DFT-HSE06 run on MgGa5 in C2/m, (110) surface, 7.3 Å film (remark: doubtful: it includes the strain energy of another functional's geometry) finished: surface energy per unit area = 0.5 J/m2
r2SCAN+rVV10 run on CdGeLi₂ in Fm3̄m, No. 225, (110) surface, film 6.7 angstroms in thickness finished: computed band gap = 0.0 eV
DFT-r2SCAN run on Cu₃Sn₄Sr₂Zn in P4̄m2, No. 115, neutral tin vacancy (V_Sn) (site 1 of 3), 30 atoms/cell finished: DOS within ~0.4 eV of EF = 0.356 states/eV per atom
DFT-PBEsol run on CaO₄Sb₂ in C2/m, No. 12 (remark: doubtful) finished: c lattice constant = 6.394 Å
vdW-DF-C09 run on In₃La₅ in I4/mcm, No. 140, (101) surface, film 11.0 angstroms in thickness finished: vacuum work function = 2.6 eV
DFT-HSE06 run on Ge₂NiTi in P4/nmm, No. 129, (100) surface, film 5.5 angstroms in thickness finished: computed band gap = 0.0 eV
DFT-PBEsol run on TiVMo2N4 in P3m1 finished: bulk elastic modulus = 346 GPa
BEEF-vdW run on Bi₂Pd₆Sn in Cm, No. 8, gallium incorporated on the tin sublattice (Ga_Sn), 1 out of 4 finished: DOS within ~0.4 eV of EF = 0.401 states/eV per atom
DFT-r2SCAN run on AlGaS₃ in Cmc2₁, No. 36 finished: mh* (harmonic average over directions) = 1.357 mₑ
DFT-HSE06 run on Ir₃Si₅Y₂ in C2/c, No. 15 finished: DOS within ~0.4 eV of EF = 0.288 states/eV per atom
DFT-PBEsol run on MoN₂Na₄S₂ in P1̄, No. 2 finished: enthalpy of formation = -0.7 eV per atom
DFT-r2SCAN run on BaBi₂Sn, (001)-cut slab, around 9 Å in thickness, indices relative to the ordered structure's axes, outermost Bi exchanged for Sb finished: DOS within ~0.2 eV of EF = 0.334 states/eV per atom